Calculated properties

orthorhombic ordered Sn0.25Si0.25Ge0.5 (space group Imm2), (110) slab, H-passivated thin film, t = 11.8 Å
functional: TASK
computed band gap: 1.54 eV

trigonal intermetallic Pd3AgCu4In4 (space group P3m1)
functional: TASK
computed band gap: 0.00 eV

Ca3Pd2Au, (110) film, about 7 Å thick, with Hg for the outermost Au
functional: HSE
computed band gap: 0.00 eV

orthorhombic ZrSnS2Se2 (space group Pmn21), sheet, 3-layer slab
functional: HSE06+D3(BJ)
computed band gap: 0.65 eV

trigonal intermetallic Rh2Pt7 (space group P-31m), (10-10) slab, film thickness 12.4 Å
functional: HSE
computed band gap: 0.00 eV

hexagonal vanadium zinc nitride (V2ZnN) (space group P63/mmc), (10-10) slab, film thickness 5.0 Å
functional: HISS
computed band gap: 0.00 eV

monoclinic ordered Ga0.2Al0.8As0.4Sb0.6 (space group Cm)
functional: r²SCAN
computed band gap: 1.08 eV

trigonal Li2ZrF6, (11-20) slab, film thickness 10.0 Å
functional: GGA-PBEsol
computed band gap: 5.86 eV

SrYAuSe3 (space group P21/m), (010) surface, 8.2 Å film
functional: HSE12
computed band gap: 3.15 eV

monoclinic zirconium tantalum tin selenide (ZrTaSn2Se8) (space group P2/m)
functional: HSE06+D3(BJ)
computed band gap: 0.00 eV

tetragonal intermetallic CrNi5Zn4 (space group P4/mmm)
functional: HSE
computed band gap: 0.00 eV

Ti2SnN (space group P63/mmc)
functional: HSE
computed band gap: 0.00 eV

tetragonal intermetallic La2Pt2Mg (space group P4/mbm)
functional: r2SCAN-L
computed band gap: 0.00 eV

tetragonal lithium iridium oxide (Li4IrO4) (space group I4/m), (110) slab, film thickness 10.1 Å
functional: HSE
remark: not the ground state; doubtful: two programs disagree under PBEsol
computed band gap: 2.06 eV

Cs3TlK4S4 (space group Pm)
functional: MN12-SX
computed band gap: 2.75 eV

BaNbRhO6 (space group P312)
functional: GGA-PBEsol
computed band gap: 0.00 eV

orthorhombic AlSiP3 (space group Pnma)
functional: PBEsol+D3(BJ)
computed band gap: 0.21 eV

FrSnTe3 (space group P-1)
functional: HSEsol
computed band gap: 1.47 eV

monoclinic Al5GaPAs2Sb3 (space group Cm)
functional: r²SCAN
computed band gap: 1.06 eV

Ti4FeRh (space group P4/mmm), (101) surface, 11.4 Å film
functional: HSE
computed band gap: 0.00 eV

KNa2CrO4 (space group I-42m)
functional: HISS
remark: doubtful
computed band gap: 3.23 eV

cubic lanthanum antimonide (La3Sb) (space group Pm-3m), (311) slab, film thickness 8.9 Å
functional: vdW-DF3-opt1
computed band gap: 0.00 eV

tetragonal calcium nickel antimonide (CaNi4Sb2) (space group I4/mcm), (101) slab, film thickness 13.5 Å
functional: HSE
computed band gap: 0.00 eV

orthorhombic barium strontium cadmium arsenide (BaSrCdAs2) (space group Cmc21), (010) slab, film thickness 8.7 Å
functional: GGA-PBEsol
computed band gap: 0.71 eV

orthorhombic ordered Sn0.5Ge0.5O2 (space group Pmmm), (100) slab, film thickness 7.6 Å
functional: HSE
computed band gap: 2.10 eV

tetragonal intermetallic TaAuAg (space group P4/nmm)
functional: r2SCAN+SOC
computed band gap: 0.00 eV

YNbAsO (space group P4/nmm), (100) surface, 9.8 Å film
functional: HSE
computed band gap: 0.00 eV

monoclinic HfVS2Se2 (space group Cm), sheet, 1 monolayer
functional: HSE06+D3(BJ)
computed band gap: 0.00 eV

trigonal Y2CF2 (space group P-3m1), (11-20) slab, film thickness 5.4 Å
functional: HSE
computed band gap: 1.05 eV

tetragonal intermetallic Hf5NbIn2 (space group I4/mmm), (100) slab, film thickness 8.7 Å
functional: r²SCAN
computed band gap: 0.00 eV

tetragonal ordered In0.4Ga0.6P (space group I-4m2), (100) slab, film thickness 4.0 Å
functional: HSEsol+SOC
computed band gap: 2.22 eV
measured: In0.4Ga0.6P (alloy, F-43m): band gap = 1.85 eV (approximate; 30-35 nm film made by In ion implantation of GaP(111) and annealing)

tetragonal intermetallic Mn2CoZn (space group P4mm), (110) slab, film thickness 8.0 Å
functional: HSE
computed band gap: 0.00 eV